DFT results

A complex of beryllium at the gallium position and indium at the gallium position in wurtzite gallium(III) nitride (P63mc, no. 186) (charge 0, spin 1/2, about C1 symmetry, nucleus: N with 4 Ga at 1.95 to 1.96 Å, 2.98 Å from the atom with the most spin) was studied in HSE06 hybrid DFT, where its nitrogen-14 hyperfine interaction tensor eigenvalue closest to zero equals 1.57 MHz, its principal component of A(¹⁴N) with the second-largest magnitude equals 1.61 MHz, its principal ¹⁴N hyperfine coupling constant of largest magnitude equals 9.18 MHz and its core-polarization correction to the ¹⁴N Fermi-contact hyperfine coupling equals -2.43 MHz.
A complex of nitrogen at the oxygen position and sodium at the magnesium position in B1 magnesia (charge -1, spin 1/2, about C4v symmetry, nucleus: N with 5 Mg at 2.10 to 2.12 Å and 1 Na at 2.21 Å, part of the defect and with the most spin) was studied in HSE06 hybrid DFT, where its nitrogen-14 hyperfine interaction tensor eigenvalue closest to zero equals -22.9 MHz, its principal component of A(¹⁴N) with the second-largest magnitude equals -22.9 MHz, its principal ¹⁴N hyperfine coupling constant of largest magnitude equals 89.3 MHz and its core-polarization correction to the ¹⁴N Fermi-contact hyperfine coupling equals -36.5 MHz.
Within HSE06 hybrid DFT, rhenium at the silicon position in beta-silicon nitride (charge 0, spin 1/2, about Cs symmetry, nucleus: N with 2 Si at 1.69 to 1.71 Å and 1 Re at 1.92 Å, 1.92 Å from the atom with the most spin, mean of 2 alike) is found to have a nitrogen-14 hyperfine interaction tensor eigenvalue closest to zero of -4.64 MHz, a principal component of A(¹⁴N) with the second-largest magnitude of -5.03 MHz, a principal ¹⁴N hyperfine coupling constant of largest magnitude of 10.3 MHz and a core-polarization correction to the ¹⁴N Fermi-contact hyperfine coupling of -4.14 MHz.
Within HSE06 hybrid DFT, a complex of germanium at the aluminum position and magnesium at the aluminum position in w-aluminum nitride (charge +1, spin 1/2, about Cs symmetry, nucleus: N with 3 Al at 1.91 Å and 1 Mg at 2.20 Å, with the most spin) is found to have a nitrogen-14 hyperfine interaction tensor eigenvalue closest to zero of -14.1 MHz, a principal component of A(¹⁴N) with the second-largest magnitude of -14.1 MHz, a principal ¹⁴N hyperfine coupling constant of largest magnitude of 78.5 MHz and a core-polarization correction to the ¹⁴N Fermi-contact hyperfine coupling of -30.6 MHz.
Within HSE06 hybrid DFT, a complex of nitrogen at the oxygen position and a copper interstitial defect in m-hafnium dioxide (charge -1, spin 1/2, on the O site with 4 Hf at a mean 2.20 Å, about C1 symmetry, nucleus: N with 1 Cu at 2.11 Å and 4 Hf at 2.14 to 2.22 Å, part of the defect, 2.11 Å from the atom with the most spin) (remark: this charge is never the stable one) is found to have a nitrogen-14 hyperfine interaction tensor eigenvalue closest to zero of 0.01 MHz, a principal component of A(¹⁴N) with the second-largest magnitude of -0.06 MHz, a principal ¹⁴N hyperfine coupling constant of largest magnitude of 1.58 MHz and a core-polarization correction to the ¹⁴N Fermi-contact hyperfine coupling of -0.28 MHz.
Within HSE06 hybrid DFT, a complex of beryllium at the boron position and silicon at the boron position in h-boron nitride (at the measured lattice, charge +1, spin 1/2, about C1 symmetry, nucleus: N with 3 B at 1.43 to 1.46 Å, 2.44 Å from the atom with the most spin) is found to have a nitrogen-14 hyperfine interaction tensor eigenvalue closest to zero of -0.46 MHz, a principal component of A(¹⁴N) with the second-largest magnitude of -0.96 MHz, a principal ¹⁴N hyperfine coupling constant of largest magnitude of 7.06 MHz and a core-polarization correction to the ¹⁴N Fermi-contact hyperfine coupling of -2.72 MHz.
Within HSE06 hybrid DFT, nickel at the silicon position in sinoite (disilicon dinitride oxide) (charge -2, spin 1, about C1 symmetry, nucleus: N with 2 Si at 1.64 to 1.65 Å and 1 Ni at 1.93 Å, 1.93 Å from the atom with the most spin) is found to have a nitrogen-14 hyperfine interaction tensor eigenvalue closest to zero of 1.11 MHz, a principal component of A(¹⁴N) with the second-largest magnitude of 1.34 MHz, a principal ¹⁴N hyperfine coupling constant of largest magnitude of 4.71 MHz and a core-polarization correction to the ¹⁴N Fermi-contact hyperfine coupling of -0.83 MHz.